First-principles data

| formula | space group | method | formation enthalpy [eV/atom] |
|---|---|---|---|
| Ru$_2$ScV | Fm$\bar{3}$m, no. 225 | r2SCAN | -0.50 |
| Cl$_6$KRe | P4$_2$/m, no. 84 | r2SCAN | -1.17 |
| BMg$_2$NiO$_5$ | Pbam, no. 55 | r2SCAN+U | -2.43 |
| Bi$_{11}$Cd$_6$Mg$_9$Pm | Pm, no. 6 | r2SCAN | -0.21 |
| AuCdRbS$_2$ | Pcca, no. 54 | r2SCAN+rVV10 | -0.83 |
| Au$_2$Eu$_3$ | R$\bar{3}$, no. 148 | r2SCAN | -0.75 |
| AgI$_2$Na | Cmmm, no. 65 | r2SCAN | -0.86 |
| B$_{13}$Li$_3$N$_{14}$ | P2$_1$, no. 4 | r2SCANh | -1.27 |
| AuRbSb$_2$Zn | P4$_2$/mmc, no. 131 | r2SCAN+rVV10 | -0.25 |
| IrK$_4$O$_5$ | P$\bar{1}$, no. 2 | r2SCAN | -1.38 |
| Mn$_3$Ni$_2$O$_8$ | R3m, no. 160 | r2SCAN | -1.72 |
| GaGeLi | P6$_3$mc, no. 186 | PBE | -0.27 |
| Gd$_4$Os$_{11}$W$_4$ | R$\bar{3}$m, no. 166 | r2SCAN | -0.05 |
| CGa$_3$Mo$_2$Ta$_3$ | P6$_3$/mcm, no. 193 | PBE | -0.34 |
| Ra2Ba2Ta2O9 | P-3m1 | HSE06 | -2.95 |
| MnO$_3$Zn | R3c, no. 161 | r2SCAN | -1.81 |